Computed values

Calculations on Zr3C [P-3m1, no. 164] with r²SCAN yield a magnetic moment of 0.00 μB/atom. Calculations on BiGeSe4 [P-1] with r2SCAN+rVV10 yield a calculated energy band gap of 0.95 eV. With HSE, we obtain for Li2CoP4O12 [Pbcn, no. 60] a calculated lowest direct bandgap of 5.04 eV, a crystal density of 2.78 g/cm³ and an energy above the convex hull of competing phases of 16 meV per atom. With r²SCAN, we obtain for anti-CdCl2-type Cs2O a crystal density of 4.56 g/cm³, an energy above the convex hull of competing phases of -132 meV per atom and an atomisation energy per atom of 2.52 eV atom⁻¹. When it is measured, the density is 4.65 g/cm³ (hexagonal, 298 K) and the cohesive energy is 2.47 eV per atom (atomization enthalpy at 298 K, from measured heats, thermochemical cycle). Calculations on Mn2Co2Al4B [P4/mmm] with r²SCAN yield an energy by which the lowest altermagnetic ordering is favored over its best non-AM competitor of -116.2 meV per magnetic atom. Calculations on Bi2Co2O5 [Pc, no. 7] with r2SCAN+U+rVV10 yield a ΔHf of -1.17 eV atom⁻¹. Calculations on Ag2BiGeO5 [P2_1/c, no. 14] with r2SCAN+rVV10 yield a ΔHf of -1.02 eV atom⁻¹. Calculations on MgVO2 [R-3m, no. 166] with r²SCAN yield a magnetic moment of 0.00 μB/atom.